Calculated properties

[HSE06 hybrid DFT] CsKPdI2Cl2 [P2/m] (remark: doubtful: the cell and its end members may not have kept one structure): energy of mixing from CsKPdCl4 and CsKPdI4 in the Pmmm structure = 5.485 meV/atom